First-principles data

According to rev-vdW-DF2 with spin-orbit coupling, monolayer GaSe-type AlTe on a polar monolayer of α-In2Se3 (1×1 on 1×1 cells, the polar layer strained to fit, the polar layer's dipole towards GaSe-type AlTe, which lies on its fourfold side) (remark: not checked against measurements) has a valence band edge E_v at the zone centre relative to the vacuum above the top surface of -5.174 eV, a VBM weight on layer 1 from the bottom of 100 %, a VBM weight on layer 2 from the bottom of 0.00 %, a Γ-valley conduction band edge E_c relative to the vacuum level on the upper side of -4.276 eV, a layer 1 contribution to the CBM (layers counted from the bottom) of 80 % and a layer 2 contribution to the CBM (layers counted from the bottom) of 20 %. At the ωB97M-V//ωB97X-D3(BJ) level, the gas-phase dissociation GeCl2(OMe2)⁺ → GeCl2 + Me2O⁺ (remark: not checked against measurements) shows a ΔE_diss(0 K) of 1.73 eV. At the HSE06 (partly with r²SCAN force constants) + T-matrix and Boltzmann transport level, interstitial Cu in bixbyite In2O3 (Ia-3) (charge +1, no free-carrier scattering) (remark: the same calculation in r2SCAN missed its lab check on dopants that give free carriers; the defect's scattering is probably a little low) shows a lattice thermal conductivity κ_L (300 K, 1e17 defects/cm³) of 12.7 W/m·K, a lattice component of the thermal conductivity at 300 K with 1 × 10¹⁸ defects per cm³ of 12.6 W/m·K, a κ_lat(300 K) at a defect concentration of 1×10¹⁹ cm⁻³ of 11.4 W/m·K and a k_ph (300 K, defect conc. 1e20 cm⁻³) of 7.96 W/m·K. According to r²SCAN-D4//ωB97X-D3(BJ), the gas-phase reaction RuO4 + SiH3NHSiH3 → RuO3(N(SiH3)2)(OH) (second reactant: a molecular model of an imide bridge; surface modeled: silicon nitride) (remark: not checked against measurements; spin-contaminated; part of the path wasn't followed, so the barrier may be higher) has a ΔH‡ (298 K, singlet path, vs. separated reactants) of 104.6 kJ mol⁻¹. According to r2SCAN, a Zn atom (bonded to 5 O; 3.22 Å from the defect) at an O vacancy holding one H (charge -1; as H on metal; the missing O was bonded to 2 Ga and 1 Zn; nearest metals Ga at 1.8 Å, Zn at 1.9 Å, Ga at 2.7 Å, Ga at 3.1 Å and Ga at 3.4 Å) in amorphous In-Ga-Zn oxide (In:Ga:Zn = 1:1:4) (remark: not checked against measurements; a learned potential made the glass; it may ionize in a larger cell; metals trap two of the electrons, and in HSE06 such forms are almost never as stable as charge +1; without the cell's charged background, about 0.2 eV higher per unit of positive charge; with the core hole its sign may differ) has an initial-state Zn 1s core-level binding energy shift relative to the Zn average in the defect-free film of -0.43 eV and a Zn 1s binding energy shift without final-state effects, relative to the same atom in the absence of the defect of 0.02 eV. At the detailed balance with unit sticking on r²SCAN+rVV10//rev-vdW-DF2 level, SiHCl₃* on Si/Ti-terminated Ti₅Si₃(0001) (remark: the same calculation in rev-vdW-DF2 missed its lab check on binding energies; run without spin, with rev-vdW-DF2's change with spin added; the program warned about an electronic state) shows a base-10 logarithm of the desorption rate constant in s⁻¹ at 200 °C of -11.1, a base-10 logarithm of the desorption rate constant in s⁻¹ at 300 °C of -6.3 and a base-10 logarithm of the desorption rate constant in s⁻¹ at 400 °C of -2.9. According to r²SCAN with HSE06 band edges, phosphorus replacing aluminum in CuAu-ordered GaAlAs₂ (ordered alloy, under the most favorable growth conditions for the defect, Δμ_P = -0.24 eV and Δμ_Al = -1.25 eV relative to the elemental phases) (remark: not checked against measurements) has a defect formation energy at the valence band maximum (q = +2) of 0.38 eV, a defect formation energy at the valence band maximum (q = +1) of 1.13 eV, a defect formation energy at the valence band maximum (q = 0) of 2.25 eV, a defect formation energy at the valence band maximum (q = -1) of 4.02 eV and a ΔH_f (E_F = E_VBM + E_g/2) of 2.05 eV. At the r²SCAN+rVV10 level, a free-standing (111) film of 5 cation layers cut from polar orthorhombic (Pca21) Hf0.5Zr0.5O2 (polar axis c, Hf and Zr in alternate planes, with 2 × (F⁻ added on the positive face and O replaced by F on the negative face) per 45 Å² cell) (remark: not checked against measurements; it may have no barrier to the lower form; only metastable) shows a relaxation of the metal-layer spacing d_1,2 compared with the bulk crystal (first layer on the positive side of the polarization) of -0.7 %, a relaxation of the metal-layer spacing d_2,3 compared with the bulk crystal (first layer on the positive side of the polarization) of -2.6 %, a relaxation of the metal-layer spacing d_3,4 compared with the bulk crystal (first layer on the positive side of the polarization) of -1.6 % and a relaxation of the metal-layer spacing d_4,5 compared with the bulk crystal (first layer on the positive side of the polarization) of 1.8 %. At the ωB97M-V//PBE0-D3(BJ) level, the gas-phase reaction CrO2H2 → CrO2H + H (remark: not checked against measurements) shows a bond dissociation enthalpy at 298 K of 208.3 kJ mol⁻¹, a ΔG (298 K, 1 bar) of 171 kJ mol⁻¹, a ΔG (500 K, 1 bar) of 146 kJ mol⁻¹ and a ΔG (700 K, 1 bar) of 120 kJ mol⁻¹. According to r2SCAN, interstitial La in amorphous LaAlO₃ (charge q = +2, E_F − E_VBM = E_g/2, mean of the per-cell minimum-energy sites) (remark: not checked against measurements; a learned potential made the glass; charge or spin leaves the guest in some cells) has an E_sol vs. bulk La of -2.85 eV and a solution energy relative to an isolated La atom of -6.78 eV. At the r²SCAN+rVV10 level, one Zn adatom on unsupported graphene with a divacancy whose 4 edge carbons are replaced in alternation by N and O (remark: this method missed its lab check) shows a binding strength at the deepest site, measured from the isolated atom (positive if bound) of 1.23 eV, an energy at the penetration transition state, referenced to the free atom of -0.71 eV, a lowest-energy-site energy with respect to bulk zinc of 0.46 eV, an E_TS for penetration vs. bulk Zn of 0.97 eV, a most favorable site energy, adatom on the perfect sheet as reference of -1.08 eV and a transition-state energy of through-layer migration, adatom on the pristine layer as reference of -0.57 eV. According to LAK, interstitial H in a stack of amorphous HfO2 and amorphous SiO2 between TiN(001) electrodes with 1.7 more O per nm² (10.9 Å from the electrode's outer plane at interface 1 (with the amorphous HfO2) and 1.4 Å from the boundary between the oxides, in the amorphous HfO2, 8.6×10¹³ per cm²) (remark: one site in one model; includes a wider rearrangement of the stack; only one void was searched; not checked against measurements) has an E_f at the electrode's E_F (H₂ molecule reference) of 0.37 eV. At the r²SCAN+rVV10 level, a C atom (bonded to 3 C) of gaseous ethylbenzene (PhEt) (single molecule in vacuum) shows a shortest C–C bond of 1.39 Å and a max. C-C bond distance of 1.50 Å. According to PBEsol, Pd on Ti's site next to a vacancy of Ti in C54 TiSi2 (Fddd) (in the lowest form on its migration path) (remark: a rival form or path lies close; not checked against measurements) has a relaxation volume of -5.0 Å³. According to RPBE//rev-vdW-DF2, the (10-11) surface of Pd2Si (P-62m) (outer planes as cut: Pd/Pd/Pd/Si at depths of 0.0/0.3/0.8/1.0 Å) (remark: not checked against measurements) has a γ_surf (at mid-range chemical potentials) of 1.23 J/m². At the r²SCAN+rVV10 with PBEsol's Born charges and ε∞ level, NaCl-type MgO with 2 Be substituted for Mg per 16 formula units (one quasi-random cell, (111) film clamped to the lattice of TiN, space group P1, pseudocubic axes a ≤ b ≤ c, single domain at 0 K and fixed strain) (remark: this method missed its lab check; r2SCAN+rVV10 misses the rise in permittivity seen in real (Be,Mg)O films) shows a directionally averaged static relative permittivity ε_r of 10.1, a static dielectric constant ε_s normal to the film plane of 9.89, a zero-frequency relative permittivity along a of 9.75, a static dielectric constant along b of 9.81 and a c-axis static κ of 10.7. At the LDA level, zinc blende GaN with Mg on 4.17% of the cation sites and Zr on 4.17% of the cation sites (stress-free, one quasi-random Ga44Mg2Zr2N48 cell) (remark: not checked against measurements) shows a total energy difference with respect to the wurtzite phase of 25.2 meV per formula unit. According to r2SCAN, interstitial Ti in amorphous NbN (relaxation started from the biggest holes in the network, averaged over sites) (remark: a learned potential made the glass) has a Bader charge of Ti at the transition state of the easiest hop of 1.52 e, a volume assigned to titanium by Bader partitioning at the transition state of the lowest-activation-energy hop of 10.2 Å³, a Ti magnetic moment at the saddle point of the easiest hop of 0.0 Bohr magnetons and a shortest interatomic distance to Ti at the saddle point of the minimum-barrier jump of 1.94 Å. According to rev-vdW-DF2, 1L-MoSe₂ on 1L-WSe₂ (R-type, AbA CaC) (stacking listed bottom to top, anions in uppercase, layers strained to a common in-plane lattice constant) (remark: not checked against measurements; sensitive to the choice of valence shells) has an energy measured from that of the AbA BcB registry of 1.17 meV per unit cell and a perpendicular distance between facing atomic planes of neighbouring layers of 3.174 Å. At the HSE06 level, Si on Ge's site in α-quartz GeO2 (P3121) (in its lowest form at each charge) (remark: not checked against measurements) shows a ΔE_f (q = 0) at a hydrostatic volume change ΔV/V_0 = -1.5% of -13 meV, a ΔE_f (q = 0) at a hydrostatic volume change ΔV/V_0 = +1.5% of 12 meV, a formation enthalpy change of the defect in charge state 0 with -2% equibiaxial strain in the (001) plane of -11 meV, a formation enthalpy change of the defect in charge state 0 with +2% equibiaxial strain in the (001) plane of 13 meV, a formation enthalpy change of the defect in charge state 0 with uniaxial loading along [100] to -1% strain, preferred orientation of -4 meV and a formation enthalpy change of the defect in charge state 0 with uniaxial loading along [100] to +1% strain, preferred orientation of -2 meV. According to HSE06, C on O's site next to interstitial H in monoclinic ZrO2 (P21/c) (charge 0, spin 1/2, on the O site with 3 Zr at a mean 2.09 Å, about C1 symmetry, nucleus: Zr with 6 O at 2.04 to 2.29 Å and 1 C at 2.33 Å, 2.33 Å from the atom with the most spin) (remark: this charge is never the stable one; the isotropic part is numerically unsure by about 3 MHz; the isotropic part lacks core polarization) has a ⁹¹Zr Fermi contact term A_iso of -40.4 MHz. At the DD-PBE0 level, (O₂)_i in amorphous In–Ga–Zn–O (In:Ga:Zn = 5:1:6) (E_F at the CBM, relative to O₂ gas) (remark: a learned potential made the glass; not checked against measurements, and a related check on crystals missed; without dispersion) shows a standard deviation of the defect formation energy over void-adjacent sites (q = 0) of 0.25 eV, a standard deviation of the defect formation energy over void-adjacent sites (q = -1) of 0.24 eV and a standard deviation of the defect formation energy over void-adjacent sites (q = -2) of 0.26 eV. According to ωB97M-V/SMD//B3LYP-D4, the second transition state in the aqueous cleavage of the Si-O bond of Si(OH)2-O in the ring Si(OH)2O(Si(OH)2O)2 (a cluster model of strained SiO2) by F⁻ (3 further explicit waters, etchant at 1 mol/L, associative path; at this point: Si-O breaks) has a WBI(Si–O_leaving) of 0.22, a net atomic charge of the silicon centre from intrinsic atomic orbitals of 1.95 e and a net atomic charge of the leaving O from IAO population analysis of -1.06 e. According to PBEsol + Landauer transport, the Cu(001)/Rh(001) interface between fcc Cu and fcc Rh (listed from the bottom up, coherent, strained by up to 3.1%, close-packed rows parallel) (remark: the same calculation in r2SCAN missed its lab check; an idealized interface) has an ASR (area-specific resistance) of 0.535 fΩ m², a 1 − T̄ for electrons incident from the lower Cu (T̄ = mean transmission probability) of 23.5 %, a mean electron reflectivity seen from the upper Rh of 66.0 % and a G/A (Landauer) of 0.8360 ×10¹⁵ S/m². According to PBEsol, polar orthorhombic (Pca21) ZrO2 with Al on 12.5% of the cation sites and Nb on 12.5% of the cation sites (stress-free, one quasi-random Zr24Al4Nb4O64 cell) (remark: not checked against measurements) has an orientationally averaged ε_∞ of 5.46. At the ωB97M-V//ωB97X-D3(BJ) level, gaseous AsOF3 (name: trifluorooxoarsenic) (remark: not checked against measurements) shows a vertical ionization energy of 12.86 eV, an adiabatic ionization potential of 12.09 eV, a vertical electron affinity EA_v of 0.50 eV, an adiabatic electron affinity (AEA) of 2.16 eV and an anion VDE of 4.34 eV. According to r²SCAN+rVV10 with PBEsol's Born charges and ε∞, a (110) superlattice of rutile TiO2 and GeO2 (2 and 2 cation planes in turn, stress-free, space group Pmma, the ideal rutile cell's axes a ≤ b, single domain at 0 K and fixed strain) (remark: this method missed its lab check; the soft mode is very sensitive to the pseudopotentials; undoped rutile TiO2 comes out much too soft) has a directionally averaged static relative permittivity ε_r of 68.3, a static dielectric constant perpendicular to the layers of 26.3, a zero-frequency relative permittivity along a of 36.5, a static dielectric constant along b of 36.5 and a c-axis static κ of 132. According to LAK with a full core hole on r²SCAN geometries, an O atom (neighbours Ga at 1.88 Å (which has 5 O), Ga at 1.92 Å (4 O), Ga at 1.99 Å (6 O)) in amorphous Ga2O3 (defect-free, quenched sample 4, 1 eV broadening, energy scale calibrated to ZnO's measured peak) (remark: not checked against measurements; a learned potential made the glass) has an O K-edge XANES peak height (absolute cross section, peak 1 of 4) of 1.00 Mb, a σ_abs at O K-edge peak 2 of 4 of 0.75 Mb, an O K-edge XANES peak cross-section (peak 3 of 4) of 0.71 Mb and an O K-edge absorption cross section at the 4th of 4 peaks of 0.42 Mb. According to PBEsol ΔSCF on r²SCAN+rVV10 geometries, a C atom (bonded to 3 H and Ga; one of 2 alike) of intact adsorbed GaMe3 on p(2×1)-O/Mo(110) (0.5 ML, threefold hollow) (at a coverage of 0.89/nm²) (remark: not checked against measurements; at best metastable, as a reacted form is lower) has a chemical shift ΔE_b of the C 1s core level, vacuum-referenced by adding the adsorbate-free surface's work function, relative to C bound to 3 H and Ga in an isolated Ga(CH3)3 molecule of -1.07 eV. According to rev-vdW-DF2, the reaction CH3CH(CH3)OH* → CH3CH(CH3)O* + H* on Ir(111) (remark: this method missed its lab check) has an E_TS − E_IS, with the adsorbed reactant as initial state of 0.71 eV and a transition-state energy referenced to the vapour-phase reactant of -0.16 eV. According to PBEsol ΔSCF on r²SCAN+rVV10 geometries, a C atom (in C4H8O; bonded to 2 H and 2 C; C-C 1.52 Å) of reacted butanal (inserted into a surface Si-O bond) on a-SiO₂ with OH coverage of 4.1 nm⁻² (at a coverage of 0.69/nm²) (remark: not checked against measurements; one small patch, and a learned potential made the glass; the surface is metastable, as it has a lower form; other products may be lower) has a core-level C 1s binding-energy shift (relative to C bonded to 2 H and 2 C in gaseous butanal, 1.52 and 1.52 Å from its heavy neighbours) of -0.74 eV. According to r2SCAN, an In atom (bonded to 5 O; to 6 O without the defect; 2.52 Å from the defect) at an O vacancy (charge +2; the missing O was bonded to 2 In, 1 Ga and 1 Zn; nearest metals Zn at 2.2 Å, In at 2.5 Å, In at 2.6 Å, Ga at 3.0 Å and Ga at 3.3 Å) in InGaZnO₄ (amorphous, low density, 5.53 g/cm³) (remark: such values missed their lab check, which had only other elements; a learned potential made the glass; includes a lasting rearrangement of the glass) has a ¹¹⁵In nuclear quadrupole coupling constant (C_Q) of 185 MHz and an electric field gradient asymmetry parameter of 0.52.